First-principles data

1. Cr3GaTe6 (space group P3m1): r2SCAN+rVV10 net spin moment with SOC 9.08 μB per formula unit